Computed values

Task: estimate the r2SCAN meta-GGA result for In3P2As in P-3m1 ([0001] axis strained uniaxially by -0.5%).
Answer: average volume per atom 21.4 A^3/atom

Task: estimate the DFT (PBEsol) result for In2Ga4PAs5 in P3m1 (remark: without LO-TO splitting).
Answer: top zone-centre optical mode 352 1/cm

Task: estimate the DFT (PBEsol) result for Ca2Co3Au in R-3m (+2% (10-10) biaxial strain, out-of-plane dimension fixed).
Answer: DOS within ~0.2 eV of E_F 0.832 states/eV per atom, DOS spin polarization near E_F -59.70 %, max. atomic spin moment m_s 1.459 μ_B, E(ε) − E(0) 8.996 meV per atom and direction-averaged in-plane stress σ_ip (positive for tension) 4.202 GPa

Q: What does r2SCAN meta-GGA give for VPtGa in P63/mmc (remark: not the ground state; doubtful)?
A: The DOS within ~0.2 eV of E_F is 1.011 states/eV per atom.

Task: estimate the DFT (PBEsol) result for HfSn2SiO8 in I-4m2.
Answer: Debye temperature from elastic constants 439.0 K

Task: estimate the r2SCAN+D3(BJ) result for SrLa2SnO6 in R3.
Answer: orientationally averaged effective hole mass (harmonic average) 1.637 m0

Task: estimate the r2SCAN meta-GGA result for K2NiF4-type Ca2SiO4 in I4/mmm (+2.4% uniaxial strain along [110]).
Answer: theoretical VBM–CBM gap 4.94 eV

Task: estimate the DFT (PBEsol) result for Ta3In in P4/mmm.
Answer: wavenumber of the lowest-lying optical phonon at the Brillouin zone centre (negative if imaginary) 110.4 1/cm, ρ_ph(300 K) in the ab plane 22.20 uOhm cm, phonon-limited resistivity along the c axis at room temperature 42.84 uOhm cm, electron-phonon coupling strength λ 0.304 and electron mean free path (EMFP) at room temperature 6.572 nm